- ordered Ge0.5Si0.5O2 in Cc, neutral missing Ge atom (site 1 of 2), pure-element reservoirs, 24-atom supercell: DFT-PBEsol (remark: doubtful: it includes the strain energy of another functional's geometry) ΔEf 11.3 eV
- TiMoSe2Te2 in P3m1, neutral Se on the Te site (next to 3 Mo), pure-element reservoirs, 24-atom supercell: MACE-MPA-0 (machine-learned potential) (remark: doubtful: it includes the strain energy of another functional's geometry) ΔEf -0.5 eV
- ordered Mg0.5Zn0.5O in R-3m, neutral Mg on the Zn site, pure-element reservoirs, 32-atom supercell: WC (remark: doubtful: it includes the strain energy of another functional's geometry) ΔEf -2.7 eV
- TiCrN2 in P4/mmm, neutral N self-interstitial, pure-element reservoirs, 32-atom supercell: DFT-PBE ΔEf 3.9 eV
- Hf2SSe2Te in Pm, neutral Se-on-S antisite, 24-atom cell, from the pure elements: rev-vdW-DF2 (remark: doubtful: it includes the strain energy of another functional's geometry) ΔEf 0.6 eV
- ordered ZnS0.5Se0.5 in P-4m2, neutral missing S atom, pure-element reservoirs, 32-atom supercell: DFT-r2SCAN ΔEf 4.1 eV
- InGaO3 in R-3, neutral Ga vacancy, 40-atom cell, from the pure elements: DFT-PBE ΔEf 9.0 eV
- Ge3Si3N8 in R-3m, neutral N vacancy (next to 1 Ge and 3 Si), 28-atom cell, from the pure elements: DFT-PBEsol (remark: doubtful) ΔEf 4.0 eV
- orthorhombic potassium niobate, neutral missing K atom, pure-element reservoirs, 30-atom supercell: DFT-r2SCAN ΔEf 5.1 eV
- ZnSiH6 in Imma, neutral missing Zn atom, pure-element reservoirs, 32-atom supercell: DFT-PBE ΔEf 2.7 eV
- Ru3Al in Fm-3m, neutral missing Ru atom (next to 8 Ru), 32-atom host supercell, Al-rich regime: DFT-r2SCAN (remark: doubtful: it includes the strain energy of another functional's geometry) ΔEf 0.8 eV
- Ta2F in Fmmm, neutral missing Ta atom, 36-atom host supercell, Ta-rich regime: DFT-PBEsol ΔEf 1.5 eV
- Cu2InAlO4 in P-3m1, neutral Cu vacancy, 32-atom cell, from the pure elements: PET-OMat-S (machine-learned potential) ΔEf 0.8 eV
- ordered W0.75Mo0.25S2 in P-6m2, neutral missing W atom (site 1 of 2), pure-element reservoirs, 48-atom supercell: DFT (LDA) (remark: doubtful: it includes the strain energy of another functional's geometry) ΔEf 6.6 eV
- LiAuAsCl in Pmmn, neutral Au on the Cl site, pure-element reservoirs, 32-atom supercell: DFT-PBEsol (remark: doubtful) ΔEf 3.0 eV
- zinc germanium phosphide in P-4m2, neutral P on the Zn site, pure-element reservoirs, 32-atom supercell: DFT (LDA) (remark: doubtful: it includes the strain energy of another functional's geometry) ΔEf 2.8 eV
- chromium sulfide bromide in Pmmn, neutral missing S atom, pure-element reservoirs, 36-atom supercell: DFT (LDA) (remark: doubtful: it includes the strain energy of another functional's geometry) ΔEf 3.4 eV
- Sn2GeSeTe2 in P3m1, neutral missing Sn atom (next to 6 Te), pure-element reservoirs, 24-atom supercell: DFT (LDA) (remark: doubtful) ΔEf 0.8 eV
- indium in Fm-3m, neutral H interstitial, pure-element reservoirs, 27-atom supercell: SevenNet-0 (machine-learned potential) ΔEf 0.7 eV
- PdPtTe2 in R3m, neutral Pd on the Pt site, pure-element reservoirs, 28-atom supercell: MACE-MPA-0 (machine-learned potential) (remark: doubtful: it includes the strain energy of another functional's geometry) ΔEf 0.1 eV
- WSiC2 in P63mc, neutral missing Si atom, pure-element reservoirs, 32-atom supercell: RPBE (remark: doubtful: it includes the strain energy of another functional's geometry) ΔEf 3.7 eV
- titanium trialuminide in Cmmm, neutral missing Al atom (next to 10 Al and 2 Ti), 36-atom host supercell, Ti-rich regime: PET-OMat-S (machine-learned potential) ΔEf 0.5 eV
- cesium tetrafluorobromate in Immm, neutral missing Cs atom, pure-element reservoirs, 24-atom supercell: DFT-PBEsol ΔEf 5.6 eV
- α-Ga4GeO8 in C2/m, neutral missing O atom (next to 1 Ga and 2 Ge), pure-element reservoirs, 26-atom supercell: DFT-PBEsol ΔEf 4.3 eV